the surface reaction SiH3Cl* → SiH3* + Cl* on silicon-terminated tetragonal MoSi2(112) precovered with 9.7 CO/nm² (surface cell area 1.24 nm²) was studied in optB88-vdW//rev-vdW-DF2 (remark: the same calculation in rev-vdW-DF2 missed its lab check on clean surfaces' barriers; the layer has a lower arrangement that the search missed; the surface itself rearranges; counts from the reactant's rearranged layer; the top may be too high, as its layer is in a higher form than the reactant's; may include a further rebuilding of the surface; only an estimate, as no saddle converged; it binds differently on the clean surface), where its ETS(covered) − ETS(clean), both relative to the gas phase equals 1.62 eV.
Within rev-vdW-DF2, the reaction MoCp2Cl2* → Mo(cyclo[CCHCHCHCH])CpCl2* + H* on Mo(110) precovered with 9.1 NH per nm² (surface cell area 1.75 nm²) (remark: this method missed its lab check on clean surfaces' barriers; the layer has a lower arrangement that the search missed; the layer rearranges into a higher form than its reference, and a lower one may exist; the barrier may be too low, as DFT didn't follow the whole path; it binds differently on the clean surface) is found to have an ETS(covered) − ETS(clean), both relative to the gas phase of 1.16 eV.
the SiH3CH3* → SiH2CH3* + H* elementary reaction on Si-terminated IrSi ((011) facet, axes b < a < c) with an F precoverage of 5.1 per nm² (surface cell area 1.57 nm²) was studied in rev-vdW-DF2 (remark: this method missed its lab check on clean surfaces' barriers; the clean surface's value is doubtful), where its ETS(covered) − ETS(clean), both relative to the gas phase equals -0.31 eV.
Within optB88-vdW//rev-vdW-DF2, the reaction SiHCl3* → SiHCl2* + Cl* on Ni-terminated δ-Ni2Si(100) (axes b < a < c) precovered with 22.9 Ni per nm² (1.05 nm² cell) (remark: the same calculation in rev-vdW-DF2 missed its lab check on clean surfaces' barriers; the saddle is mainly another motion than the bond's breaking; it binds differently on the clean surface) is found to have an ETS(covered) − ETS(clean), both relative to the gas phase of 0.41 eV.
the reaction Ni(dmap)2* → Ni(CH3N(CH3)CH2C(CH3)O)(dmap)* + H* on Ni/Si-terminated NiSi(111) precovered with 2.6 H per nm² (1.54 nm² cell, dmap: 1-dimethylamino-2-propoxide) was studied in rev-vdW-DF2 (remark: this method missed its lab check on clean surfaces' barriers; the layer rearranges into a higher form than its reference, and a lower one may exist; the clean surface was searched harder than the layer), where its ETS(covered) − ETS(clean), both relative to the gas phase equals 0.61 eV.
N2H4* → 2 NH2* on Cl-precovered Ir(111) (7.8 Cl/nm²) (surface cell area 1.03 nm²) was studied in RPBE//rev-vdW-DF2 (remark: the search may have missed a lower arrangement of the layer; the saddle is mainly another motion than the bond's breaking), where its ETS(covered) − ETS(clean), both relative to the gas phase equals 0.73 eV.
Within optB88-vdW//rev-vdW-DF2, the reaction Rh(acac)(CO)2* → Rh(acac)(CO)* + CO* on Rh(211) precovered with 7.9 NH per nm² (1.78 nm² cell, acac: acetylacetonate) (remark: the same calculation in rev-vdW-DF2 missed its lab check on clean surfaces' barriers; the barrier may be too high, as the path starts above the reactants' lowest state; the layer rearranges into a higher form than its reference, and a lower one may exist; it binds differently on the clean surface) is found to have an ETS(covered) − ETS(clean), both relative to the gas phase of 2.37 eV.
Within r²SCAN+rVV10//rev-vdW-DF2, the reaction Ru(cymene)(tmm)* + O* → Ru(cymene)* + CH2C(CH2)CH2O* on Ru(0001) precovered with 5.0 O per nm² (1.59 nm² cell, cymene: p-cymene, tmm: trimethylenemethane) (remark: the same calculation in rev-vdW-DF2 missed its lab check on clean surfaces' barriers; the clean surface's value is doubtful; DFT didn't follow the whole path; the clean surface's cell may differ in width; it binds differently on the clean surface) is found to have an ETS(covered) − ETS(clean), both relative to the gas phase of -0.18 eV.